Calculated properties

the gas-phase dissociative electron attachment e⁻ + SnH2Ph → SnHPh + H⁻ by PBE0-D3(BJ)//ωB97X-D3(BJ) (remark: not checked against measurements) -> 0 K thermochemical threshold energy 1.32 eV
Cu(111) (clean surface), tricarbonyl(trimethylenemethane)ruthenium adsorbed on a full inhibitor layer of benzenethiol (bound by PhSH → C6H5S* + ½ H2; 5.4 per nm²), less one molecule per cell,, 1.48 nm² cell by transition-state theory on optB88-vdW//r2SCAN+rVV10 (remark: not checked against measurements; with estimated vibrations) -> log10 of the first-order rate constant for molecular desorption in s⁻¹ at 150 °C 12.3
shorted FeCAP made of (001)-oriented Pca21 Hf0.5Zr0.5O2 and W(110) electrodes, 8 cation planes thick, ordered alloy, at +1% biaxial strain, bcc W strained to fit the film, abrupt single-domain model, polarization counted from cubic fluorite, planes counted from the interface that the polarization points away from by r2SCAN+rVV10 (remark: not checked against measurements) -> Fermi-level density of states of cation layer 7 0.0093 per eV per cation, Fermi-level density of states of cation layer 8 0.23 per eV per cation
a-InGaZnO (In:Ga:Zn = 1:1:2), In atom (bonded to 4 O; to 5 O without the defect; 2.37 Å from the defect) at an O vacancy (charge +2; the missing O was bonded to 2 In and 2 Zn; nearest metals Zn at 2.0 Å, In at 2.4 Å, In at 2.4 Å, Zn at 3.0 Å and Ga at 3.4 Å) by r²SCAN (remark: not checked against measurements; a learned potential made the glass; includes a lasting rearrangement of the glass; without the cell's charged background, about 0.2 eV higher per unit of positive charge; with the core hole its sign may differ) -> In 1s binding energy shift in the initial-state approximation, relative to the In mean in the pristine film 0.77 eV, defect-induced initial-state shift in the In 1s binding energy of the same atom 0.44 eV
amorphous InGaZnO4 of low density (5.53 g/cm³), O atom (bonded to 3 Ga; 2.58 Å from the defect) at an O vacancy (charge +2; the missing O was bonded to 1 Ga and 3 Zn; nearest metals Ga at 2.3 Å, Zn at 2.6 Å, Zn at 3.1 Å, Zn at 3.5 Å and Ga at 3.6 Å) by r²SCAN (remark: not checked against measurements; a learned potential made the glass; without the cell's charged background, about 0.2 eV higher per unit of positive charge; with the core hole its sign may differ) -> O 1s binding energy shift in the initial-state approximation, relative to the O mean in the pristine film 0.78 eV, defect-induced initial-state shift in the O 1s binding energy of the same atom 0.89 eV
interfacial C in the Ir(111)/N-TiN(111) coincidence interface (N-terminated TiN), one solute atom per 1.02 nm², matched at 16:13 surface cells, rotated by 13.9°, TiN strained by 0.8% and 0.8% by GGA-PBEsol (remark: the same calculation in r2SCAN missed its lab check; an idealized interface, with no sites tried inside the TiN) -> change in Griffith work of interfacial separation per solute atom (Rice-Wang, negative if embrittling), solute on the TiN fracture surface -1.09 eV
reaction Al(iPr-amd)* → Al* + iPr-amd* on Al/Ni-terminated NiAl(110), iPr-amd: N,N'-diisopropylacetamidinate by RPBE//rev-vdW-DF2 (remark: this method puts whole depositions too far uphill) -> energy of reaction with all species adsorbed separately 2.06 eV
gas-phase reaction SiH2(NCMe) → SiH2 + MeCN, NCMe: acetonitrile by CCSD(T)//PBE0-D3(BJ) (remark: not checked against measurements) -> BDE at 298 K 78.8 kJ mol⁻¹
F-Si(100) surface (2×1, 1 F on each dimer atom), etch step (*Si)2(*SiF)Si• + HCl(g) → (*Si)2(*SiF)SiCl + H(g) (the dangling bond taking Cl from HCl), 1.18 nm² cell by HSE06-D3(BJ)//r2SCAN+rVV10 (remark: its k-points omit Γ, so the gap may be too wide) -> calculated initial thin-slab band gap including surface states 1.44 eV, E_HOMO − E_vac of the slab before reaction -6.73 eV, position of the slab's lowest empty level prior to reaction, with the vacuum level set to zero -5.29 eV, calculated energy gap Eg of the thin slab with its surface states at the transition state 1.65 eV, calculated gap between the highest occupied and lowest unoccupied levels of the thin slab, surface states included, after the step and loss of any gaseous product 1.89 eV, slab HOMO energy vs. vacuum after reaction, with any gas-phase product removed -7.04 eV
reaction Ti(N(CH3)2)* → Ti* + N(CH3)2* on Si/Ti-terminated C54-TiSi2(131) (axes a < b < c) by rev-vdW-DF2 -> length of the breaking Ti-N bond in the transition state 4.37 Å, ν_imag of the transition state (magnitude, slab frozen) 135 cm-1, net Bader charge of the adsorbate at the transition state 0.32 e, ZPE correction to the forward barrier -0.01 eV
a-Si3N4 with 4.3 NH2/nm² and 4.3 NH/nm², reaction [C5HF6O2]* + Ru(EtCp)2 → EtCp* + [C5HF6O2]Ru(EtCp) (Ru(EtCp)2 = bis(ethylcyclopentadienyl)ruthenium) at a full inhibitor layer of hexafluoroacetylacetone (enol) (bound by Hhfac + NH2* → C5HO2F6* + NH3; 1.7 per nm²), 1.16 nm² cell, gas at 10 Pa by transition-state theory on HSE06-D3(BJ)//r2SCAN+rVV10 (remark: not checked against measurements; from a constrained structure, not a true saddle; its edge-sharing tetrahedra may be unusually reactive; one patch of a glass that a learned potential made; the slab has a lower form; with estimated vibrations) -> log10 of the rate constant from the adsorbed state in s⁻¹ at 250 °C -39.0
wurtzite Al0.67Sc0.33N with Ga on 16.7% of the cation sites, (0001) film at +3% biaxial strain, one quasi-random Al24Sc16Ga8N48 cell by LDA (remark: the same calculation in r2SCAN+rVV10 missed its lab check) -> kt2 (electromechanical coupling) 40.3 %